Calculated properties

crystal; symmetry; system; functional; remark; result
TiW2Mn; P4/nmm; -; DFT (PBEsol); -; "cell parameter a 4.319 Å; unit-cell edge length c 6.124 Å; D_calc 13.68 g/cm³; nearest-neighbor distance averaged over all atoms 2.618 Å; avg. distance from Mn to its 8 NNs 2.604 Å"
ZnCdGa2O5; R3m; (2,2) superlattice; r2SCAN meta-GGA; -; volume per atom 11.8 Å^3/atom
CaMnO2; Pmmn; (4,4) superlattice; DFT (PBEsol); not the ground state; maximum spin magnetic moment on a single atom 4.365 μ_B
UAuSn; P63/mmc; -; MACE-MPA-0 (machine-learned potential); -; formation energy -0.22 eV per atom
NbCu2; Fd-3m; -; DFT (PBEsol); doubtful; net spin moment 0.24 μ_B/atom
AuAlZn; P4/nmm; (1,1) superlattice; HSE06 hybrid DFT; -; electronic DOS in a window of about ±0.4 eV centered on the Fermi energy 0.294 states/eV per atom
RbCs2Cu3P2; R-3m; -; r2SCAN meta-GGA; -; mh* (harmonic average over directions) 1.080 m₀
LiMgYAg; F-43m; (1,1) superlattice; DFT (PBEsol); -; volume per atom 21.3 Å^3/atom